Calculated properties

- reaction Rh(CH3C(O)CHC(CH2)O)(cod)* → Rh(cod)* + CH3C(O)CHC(CH2)O* on Rh(211), cod: 1,5-cyclooctadiene: rev-vdW-DF2 length of the breaking Rh-O bond in the transition state 2.35 Å, imaginary frequency of the transition state (magnitude, rigid slab) 49 cm-1, net Bader charge on the adsorbate in the activated complex -0.50 e, zero-point energy correction to the forward activation energy -0.04 eV